Relaxed structures from a DFT study of CH3CH(CH3)NCCH3 adsorbed on Al-terminated NiAl(100)

They can include metastable forms and reference structures, such as a clean host or a free molecule. Learned potentials proposed many of the starting structures, and made any amorphous part.

A slab (Al48C5H10NNi36), relaxed in rev-vdW-DF2 with the first 48 atoms held:
100
Lattice="10.3862 0 0 -3.9947 9.5872 0 0 0 27.5" pbc="T T F"
Al 1.997 0.4 6
Al 5.992 1.198 6
Al -0.399 1.997 6
Al 3.595 2.796 6
Al 7.59 3.595 6
Al 1.198 4.394 6
Al 5.193 5.193 6
Al -1.198 5.992 6
Al 2.796 6.791 6
Al 6.791 7.59 6
Al 0.399 8.389 6
Al 4.394 9.188 6
Ni 0 0 7.44
Ni 3.995 0.799 7.44
Ni 7.989 1.598 7.44
Ni 1.598 2.397 7.44
Ni 5.593 3.196 7.44
Ni -0.799 3.995 7.44
Ni 3.196 4.794 7.44
Ni 7.19 5.593 7.44
Ni 0.799 6.392 7.44
Ni 4.794 7.19 7.44
Ni -1.598 7.989 7.44
Ni 2.397 8.788 7.44
Al 1.997 0.4 8.881
Al 5.992 1.198 8.881
Al -0.399 1.997 8.881
Al 3.595 2.796 8.881
Al 7.59 3.595 8.881
Al 1.198 4.394 8.881
Al 5.193 5.193 8.881
Al -1.198 5.992 8.881
Al 2.796 6.791 8.881
Al 6.791 7.59 8.881
Al 0.399 8.389 8.881
Al 4.394 9.188 8.881
Ni 0 0 10.321
Ni 3.995 0.799 10.321
Ni 7.989 1.598 10.321
Ni 1.598 2.397 10.321
Ni 5.593 3.196 10.321
Ni -0.799 3.995 10.321
Ni 3.196 4.794 10.321
Ni 7.19 5.593 10.321
Ni 0.799 6.392 10.321
Ni 4.794 7.19 10.321
Ni -1.598 7.989 10.321
Ni 2.397 8.788 10.321
Al 2.008 0.382 11.769
Al 6.03 1.196 11.785
Al -0.438 1.996 11.755
Al 3.62 2.791 11.76
Al 7.571 3.592 11.789
Al 1.184 4.434 11.752
Al 5.166 5.174 11.772
Al -1.208 6.018 11.782
Al 2.788 6.761 11.78
Al 6.795 7.624 11.781
Al 0.412 8.355 11.787
Al 4.424 9.204 11.784
Ni 1.566 2.426 12.997
Ni 4.031 0.771 13.195
Ni -0.796 4.01 13.241
Ni 7.116 5.633 13.188
Ni 4.786 7.178 13.215
Ni 2.467 8.738 13.196
Ni 0.057 0.091 13.341
Ni 5.561 3.157 13.312
Ni 3.14 4.725 13.309
Ni -1.584 8.053 13.324
Ni 8.046 1.623 13.374
Ni 0.787 6.339 13.373
Al 6.007 1.134 14.62
Al 3.541 2.722 14.627
Al 7.564 3.652 14.605
Al 5.164 5.186 14.62
Al -1.279 6.004 14.578
Al 2.821 6.762 14.642
Al 6.77 7.611 14.619
Al 0.464 8.404 14.629
Al 4.431 9.165 14.628
Al 2.053 0.471 14.698
Al -0.291 2.081 14.666
Al 1.193 4.296 14.691
C 2.237 1.996 16.057
N 0.943 2.866 16.091
H -1.345 4.319 17.066
H 3.82 1.145 17.213
H 0.171 5.237 17.303
C 2.922 1.759 17.399
H 9.035 1.799 17.374
C 0.409 3.073 17.48
C -0.401 4.354 17.634
H 0.149 0.919 17.767
C -0.4 1.857 17.934
H 3.275 2.688 17.885
H 2.311 1.208 18.137
H 1.279 3.18 18.143
H -0.658 4.499 18.694
H -0.648 1.927 19.005

A slab (Al48C5H10NNi36), relaxed in rev-vdW-DF2 with the first 48 atoms held:
100
Lattice="10.3862 0 0 -3.9947 9.5872 0 0 0 27.5" pbc="T T F"
Al 1.997 0.4 6
Al 5.992 1.198 6
Al -0.399 1.997 6
Al 3.595 2.796 6
Al 7.59 3.595 6
Al 1.198 4.394 6
Al 5.193 5.193 6
Al -1.198 5.992 6
Al 2.796 6.791 6
Al 6.791 7.59 6
Al 0.399 8.389 6
Al 4.394 9.188 6
Ni 0 0 7.44
Ni 3.995 0.799 7.44
Ni 7.989 1.598 7.44
Ni 1.598 2.397 7.44
Ni 5.593 3.196 7.44
Ni -0.799 3.995 7.44
Ni 3.196 4.794 7.44
Ni 7.19 5.593 7.44
Ni 0.799 6.392 7.44
Ni 4.794 7.19 7.44
Ni -1.598 7.989 7.44
Ni 2.397 8.788 7.44
Al 1.997 0.4 8.881
Al 5.992 1.198 8.881
Al -0.399 1.997 8.881
Al 3.595 2.796 8.881
Al 7.59 3.595 8.881
Al 1.198 4.394 8.881
Al 5.193 5.193 8.881
Al -1.198 5.992 8.881
Al 2.796 6.791 8.881
Al 6.791 7.59 8.881
Al 0.399 8.389 8.881
Al 4.394 9.188 8.881
Ni 0 0 10.321
Ni 3.995 0.799 10.321
Ni 7.989 1.598 10.321
Ni 1.598 2.397 10.321
Ni 5.593 3.196 10.321
Ni -0.799 3.995 10.321
Ni 3.196 4.794 10.321
Ni 7.19 5.593 10.321
Ni 0.799 6.392 10.321
Ni 4.794 7.19 10.321
Ni -1.598 7.989 10.321
Ni 2.397 8.788 10.321
Al 2.038 0.4 11.752
Al 5.96 1.198 11.791
Al -0.416 2.028 11.763
Al 3.573 2.777 11.782
Al 7.576 3.625 11.791
Al 1.193 4.362 11.775
Al 5.2 5.223 11.783
Al -1.191 5.966 11.79
Al 2.824 6.808 11.777
Al 6.804 7.553 11.752
Al 0.429 8.391 11.79
Al 4.359 9.191 11.767
Ni -3.979 9.579 12.978
Ni 7.96 1.616 13.208
Ni 5.525 3.241 13.207
Ni 3.196 4.788 13.222
Ni 0.865 6.345 13.173
Ni -1.58 7.981 13.216
Ni 1.549 2.321 13.306
Ni -0.82 3.956 13.341
Ni 4.839 7.277 13.316
Ni 2.429 8.822 13.346
Ni 3.965 0.754 13.371
Ni 7.217 5.642 13.373
Al 1.909 0.342 14.642
Al 5.984 1.262 14.638
Al 3.557 2.8 14.63
Al 7.529 3.58 14.633
Al 1.213 4.37 14.619
Al 5.171 5.229 14.624
Al -1.12 6.006 14.632
Al 2.82 6.78 14.62
Al 6.811 7.71 14.625
Al 0.419 8.31 14.634
Al -0.438 1.911 14.657
Al 4.449 9.26 14.698
N -3.286 9.121 16.03
C 9.81 0.398 16.072
H -1.762 8.043 16.871
H 8.379 1.445 17.263
C -2.629 8.605 17.277
C 9.304 0.867 17.43
H 6.508 6.816 17.366
H 2.47 0.875 17.59
H -0.384 1.541 17.954
C 6.917 7.584 18.046
H 9.039 0.051 18.123
C 1.958 0.1 18.183
H 6.078 8.041 18.585
H 1.203 0.589 18.811
H -2.835 7.068 18.783
H -1.289 9.231 18.851

A slab (Al48C5H10NNi36), relaxed in rev-vdW-DF2 with the first 48 atoms held:
100
Lattice="10.3862 0 0 -3.9947 9.5872 0 0 0 27.5" pbc="T T F"
Al 1.997 0.4 6
Al 5.992 1.198 6
Al -0.399 1.997 6
Al 3.595 2.796 6
Al 7.59 3.595 6
Al 1.198 4.394 6
Al 5.193 5.193 6
Al -1.198 5.992 6
Al 2.796 6.791 6
Al 6.791 7.59 6
Al 0.399 8.389 6
Al 4.394 9.188 6
Ni 0 0 7.44
Ni 3.995 0.799 7.44
Ni 7.989 1.598 7.44
Ni 1.598 2.397 7.44
Ni 5.593 3.196 7.44
Ni -0.799 3.995 7.44
Ni 3.196 4.794 7.44
Ni 7.19 5.593 7.44
Ni 0.799 6.392 7.44
Ni 4.794 7.19 7.44
Ni -1.598 7.989 7.44
Ni 2.397 8.788 7.44
Al 1.997 0.4 8.881
Al 5.992 1.198 8.881
Al -0.399 1.997 8.881
Al 3.595 2.796 8.881
Al 7.59 3.595 8.881
Al 1.198 4.394 8.881
Al 5.193 5.193 8.881
Al -1.198 5.992 8.881
Al 2.796 6.791 8.881
Al 6.791 7.59 8.881
Al 0.399 8.389 8.881
Al 4.394 9.188 8.881
Ni 0 0 10.321
Ni 3.995 0.799 10.321
Ni 7.989 1.598 10.321
Ni 1.598 2.397 10.321
Ni 5.593 3.196 10.321
Ni -0.799 3.995 10.321
Ni 3.196 4.794 10.321
Ni 7.19 5.593 10.321
Ni 0.799 6.392 10.321
Ni 4.794 7.19 10.321
Ni -1.598 7.989 10.321
Ni 2.397 8.788 10.321
Al 2.007 0.412 11.768
Al 5.952 1.186 11.769
Al -0.4 2.001 11.778
Al 3.578 2.771 11.777
Al 7.589 3.626 11.767
Al 1.2 4.353 11.771
Al 5.206 5.209 11.765
Al -1.193 5.993 11.779
Al 2.824 6.803 11.764
Al 6.79 7.586 11.765
Al 0.402 8.39 11.781
Al 4.394 9.192 11.778
Ni 7.915 1.638 13.165
Ni 5.573 3.211 13.192
Ni 3.218 4.785 13.178
Ni 0.868 6.343 13.172
Ni -1.638 8.027 13.233
Ni -3.942 9.566 13.228
Ni -0.802 4.002 13.286
Ni 7.204 5.632 13.298
Ni 4.827 7.219 13.294
Ni 2.407 8.784 13.278
Ni 3.943 0.762 13.355
Ni 1.576 2.329 13.36
Al 5.978 1.215 14.604
Al -0.492 1.965 14.588
Al 3.606 2.827 14.61
Al 7.56 3.611 14.619
Al 1.227 4.388 14.61
Al 5.178 5.177 14.617
Al -1.14 6.027 14.612
Al 2.827 6.77 14.619
Al 0.407 8.301 14.596
Al 4.404 9.252 14.613
Al 6.785 7.582 14.687
Al 1.981 0.364 14.758
C -3.201 8.253 16.556
N -2.444 9.328 16.602
H 3.753 1.356 17.197
H 1.391 2.411 17.328
H 5.994 6.758 17.536
C 6.666 7.585 17.801
H 0.005 9.279 17.779
C 1.93 0.376 17.891
C 3.434 0.621 17.953
H 0.047 1.476 18.031
C 1.13 1.663 18.094
H -2.892 7.166 18.4
H 6.111 8.285 18.449
H -2.324 9.262 18.698
H 3.707 1.015 18.943
H 1.354 2.094 19.081

A slab (Al48C5H10NNi36), relaxed in rev-vdW-DF2 with the first 48 atoms held:
100
Lattice="10.3862 0 0 -3.9947 9.5872 0 0 0 27.5" pbc="T T F"
Al 1.997 0.4 6
Al 5.992 1.198 6
Al -0.399 1.997 6
Al 3.595 2.796 6
Al 7.59 3.595 6
Al 1.198 4.394 6
Al 5.193 5.193 6
Al -1.198 5.992 6
Al 2.796 6.791 6
Al 6.791 7.59 6
Al 0.399 8.389 6
Al 4.394 9.188 6
Ni 0 0 7.44
Ni 3.995 0.799 7.44
Ni 7.989 1.598 7.44
Ni 1.598 2.397 7.44
Ni 5.593 3.196 7.44
Ni -0.799 3.995 7.44
Ni 3.196 4.794 7.44
Ni 7.19 5.593 7.44
Ni 0.799 6.392 7.44
Ni 4.794 7.19 7.44
Ni -1.598 7.989 7.44
Ni 2.397 8.788 7.44
Al 1.997 0.4 8.881
Al 5.992 1.198 8.881
Al -0.399 1.997 8.881
Al 3.595 2.796 8.881
Al 7.59 3.595 8.881
Al 1.198 4.394 8.881
Al 5.193 5.193 8.881
Al -1.198 5.992 8.881
Al 2.796 6.791 8.881
Al 6.791 7.59 8.881
Al 0.399 8.389 8.881
Al 4.394 9.188 8.881
Ni 0 0 10.321
Ni 3.995 0.799 10.321
Ni 7.989 1.598 10.321
Ni 1.598 2.397 10.321
Ni 5.593 3.196 10.321
Ni -0.799 3.995 10.321
Ni 3.196 4.794 10.321
Ni 7.19 5.593 10.321
Ni 0.799 6.392 10.321
Ni 4.794 7.19 10.321
Ni -1.598 7.989 10.321
Ni 2.397 8.788 10.321
Al 1.996 0.44 11.772
Al 5.992 1.168 11.767
Al -0.382 2.022 11.776
Al 3.596 2.792 11.777
Al 7.63 3.608 11.769
Al 1.189 4.382 11.768
Al 5.194 5.189 11.777
Al -1.201 5.991 11.782
Al 2.797 6.795 11.765
Al 6.763 7.578 11.763
Al 0.394 8.388 11.779
Al 4.381 9.172 11.765
Ni 10.364 0.007 13.176
Ni 8.009 1.583 13.194
Ni 5.668 3.156 13.165
Ni 3.144 4.814 13.225
Ni 0.84 6.353 13.234
Ni -1.667 8.036 13.175
Ni 3.998 0.79 13.286
Ni 7.18 5.598 13.277
Ni 4.761 7.162 13.292
Ni 2.383 8.749 13.298
Ni 1.621 2.464 13.36
Ni -0.747 4.03 13.356
Al 1.968 0.406 14.611
Al 6.021 1.183 14.62
Al -0.408 1.964 14.605
Al 3.688 2.829 14.586
Al 7.605 3.581 14.605
Al 5.183 5.13 14.613
Al -1.206 6.077 14.599
Al 6.759 7.611 14.62
Al 0.342 8.354 14.612
Al 4.409 9.203 14.617
Al 2.803 6.798 14.686
Al 1.215 4.43 14.756
N 1.653 5.046 16.6
C 2.415 6.119 16.553
H -0.436 3.272 17.188
H 1.99 2.409 17.365
H 3.639 7.587 17.535
H -0.82 4.925 17.729
C 2.946 6.776 17.799
C -0.188 4.047 17.932
C 1.293 4.404 17.89
C 2.183 3.182 18.126
H 3.251 3.447 18.078
H 2.124 7.218 18.39
H 3.479 6.066 18.453
H 1.484 5.136 18.69
H -0.447 3.651 18.925
H 1.974 2.747 19.115

A slab (Al48C5H10NNi36), relaxed in rev-vdW-DF2 with the first 48 atoms held:
100
Lattice="10.3862 0 0 -3.9947 9.5872 0 0 0 27.5" pbc="T T F"
Al 1.997 0.4 6
Al 5.992 1.198 6
Al -0.399 1.997 6
Al 3.595 2.796 6
Al 7.59 3.595 6
Al 1.198 4.394 6
Al 5.193 5.193 6
Al -1.198 5.992 6
Al 2.796 6.791 6
Al 6.791 7.59 6
Al 0.399 8.389 6
Al 4.394 9.188 6
Ni 0 0 7.44
Ni 3.995 0.799 7.44
Ni 7.989 1.598 7.44
Ni 1.598 2.397 7.44
Ni 5.593 3.196 7.44
Ni -0.799 3.995 7.44
Ni 3.196 4.794 7.44
Ni 7.19 5.593 7.44
Ni 0.799 6.392 7.44
Ni 4.794 7.19 7.44
Ni -1.598 7.989 7.44
Ni 2.397 8.788 7.44
Al 1.997 0.4 8.881
Al 5.992 1.198 8.881
Al -0.399 1.997 8.881
Al 3.595 2.796 8.881
Al 7.59 3.595 8.881
Al 1.198 4.394 8.881
Al 5.193 5.193 8.881
Al -1.198 5.992 8.881
Al 2.796 6.791 8.881
Al 6.791 7.59 8.881
Al 0.399 8.389 8.881
Al 4.394 9.188 8.881
Ni 0 0 10.321
Ni 3.995 0.799 10.321
Ni 7.989 1.598 10.321
Ni 1.598 2.397 10.321
Ni 5.593 3.196 10.321
Ni -0.799 3.995 10.321
Ni 3.196 4.794 10.321
Ni 7.19 5.593 10.321
Ni 0.799 6.392 10.321
Ni 4.794 7.19 10.321
Ni -1.598 7.989 10.321
Ni 2.397 8.788 10.321
Al 1.995 0.441 11.771
Al 5.992 1.167 11.767
Al -0.382 2.023 11.777
Al 3.595 2.792 11.778
Al 7.629 3.608 11.769
Al 1.189 4.381 11.768
Al 5.193 5.189 11.778
Al -1.201 5.991 11.78
Al 2.798 6.795 11.765
Al 6.762 7.578 11.764
Al 0.394 8.388 11.779
Al 4.382 9.171 11.765
Ni 10.364 0.009 13.179
Ni 8.009 1.582 13.191
Ni 5.665 3.155 13.165
Ni 3.142 4.815 13.229
Ni 0.839 6.353 13.232
Ni -1.667 8.038 13.171
Ni 3.998 0.791 13.286
Ni 7.18 5.597 13.28
Ni 4.761 7.161 13.295
Ni 2.384 8.748 13.298
Ni 1.619 2.464 13.36
Ni -0.748 4.033 13.354
Al 1.969 0.405 14.609
Al 6.022 1.183 14.619
Al -0.412 1.968 14.611
Al 3.687 2.828 14.59
Al 7.604 3.577 14.604
Al 5.183 5.128 14.613
Al -1.206 6.082 14.594
Al 6.761 7.612 14.619
Al 0.341 8.354 14.612
Al 4.408 9.204 14.617
Al 2.802 6.798 14.688
Al 1.214 4.429 14.757
N 1.637 5.055 16.602
C 2.393 6.131 16.557
H -0.63 3.539 17.201
H 1.684 2.374 17.301
H 3.563 7.643 17.538
H -0.794 5.207 17.804
C 2.902 6.806 17.803
C 1.243 4.426 17.888
H 3.074 3.241 18.002
C -0.272 4.251 17.962
C 1.984 3.102 18.072
H 3.467 6.113 18.449
H 2.068 7.213 18.402
H 1.542 5.106 18.699
H -0.553 3.858 18.951
H 1.748 2.672 19.057
